First-principles data

| formula | case | functional | remark | result |
|---|---|---|---|---|
| Sn on Zr's site in amorphous Zr41Si11N48 | mean over sites | DFT (r2SCAN) | not checked against measurements; a learned potential made the glass | substitution energy (against bulk Sn and bulk Zr) 4.29 eV |
| Ga on Ti's site in amorphous TiN | mean over sites | PBEsol on r2SCAN geometries | not checked against measurements; a learned potential made the glass | substitution energy (against bulk Ga and bulk Ti) 3.42 eV |
| Zr in place of one Ta atom 4.6 Å below the Ta(110) surface | - | r2SCAN+rVV10 on rescaled rev-vdW-DF2 geometries | the same calculation in rev-vdW-DF2 missed its lab check on pure metals | substitution energy (Zr taken from solid Zr, Ta returned to solid Ta) 0.56 eV |
| one niobium atom incorporated on the silicon sublattice in the outermost plane of the silicon-terminated (011) face of IrSi | axis convention b < a < c | rev-vdW-DF2 | this method missed its lab check on pure metals | substitution energy (Nb taken from solid Nb, Si returned to solid Si) 1.34 eV |
| Rh in place of one Cu atom 4.1 Å below the Cu(111) surface | - | BEEF-vdW on rescaled rev-vdW-DF2 geometries | the same calculation in rev-vdW-DF2 missed its lab check on pure metals | substitution energy (Rh taken from solid Rh, Cu returned to solid Cu) -0.14 eV |
| Pd atom occupying an Nb site in amorphous NbN | mean of the per-site values | RPBE on r2SCAN geometries | not checked against measurements; a learned potential made the glass | substitution energy (against bulk Pd and bulk Nb) 2.15 eV |
| Pd in place of one Co atom 0.9 Å below the Co/Si-terminated CoSi(100) surface | - | r2SCAN+rVV10 on rescaled rev-vdW-DF2 geometries | the same calculation in rev-vdW-DF2 missed its lab check on pure metals; the slab may have a lower magnetic state; the clean slab may be magnetic | substitution energy (Pd taken from solid Pd, Co returned to ferromagnetic solid Co) 0.00 eV |
| ferromagnetic Co(0001) surface with one top-plane Co atom replaced by Pd | - | BEEF-vdW on rescaled rev-vdW-DF2 geometries | the same calculation in rev-vdW-DF2 missed its lab check on pure metals | substitution energy (Pd taken from solid Pd, Co returned to ferromagnetic solid Co) -0.26 eV; segregation energy (from the like site 4.0 Å deep, negative if this site is favored) -0.68 eV |